Simulation summary

MACE-MPA-0 (machine-learned potential) predicts that a Mn-on-Si substitution in D88 Zr₅Si₃ (1 in 12) has a ΔE_sub of 2.7 eV.